Calculated properties

According to r2SCAN molecular dynamics, the recoil ejection of SiCl from the surface of Si(100)-(2×1), with one H on each dimer atom, then modified (H replaced by Cl: 6.8 per nm²) (kick along the outward normal to the group SiCl as a whole, which has 3 Si-Si bonds to the surface and whose Si lies 1.94 Å below the highest atom, 1.18 nm² cell at 0 K, one trajectory after a recoil of 9.526 eV) has an Ek of SiCl normal to the surface (t = 120.21 fs) of 0.82 eV and an Ek of SiCl normal to the surface (t = 153.44 fs) of 0.59 eV.